Calculated properties

| Crystal | Symmetry | Case | Theory | Mean radial shift ⟨Δr⟩ of the defect's first neighbours (negative if inward) [Å] | Greatest distance moved by any host atom [Å] |
|---|---|---|---|---|---|
| ordered Sc0.5In0.375Al0.125N | Pm | neutral nitrogen monovacancy (next to 1 Al and 5 Sc), 32-atom simulation cell | r²SCAN | 0.065 | 0.116 |
| PtCu3Al | R3m | neutral copper monovacancy (next to 3 Al, 6 Cu and 3 Pt), 35-atom simulation cell | r²SCAN | -0.013 | 0.029 |
| TaNbCN | P63mc | neutral nitrogen monovacancy, 32-atom simulation cell | r²SCAN | 0.047 | 0.060 |
| Ta4Co3 | P6/mmm | neutral tantalum monovacancy (15-fold site), 28-atom simulation cell | r²SCAN | 0.021 | 0.147 |